With r2SCAN+rVV10, we obtain for ScI$_{2}$Br (space group Immm, orthorhombic) an average volume per atom of 35.2 Å³ per atom.
With r2SCAN, we obtain for HfIrAl (space group Cmcm, orthorhombic) an average volume per atom of 17.0 Å³ per atom.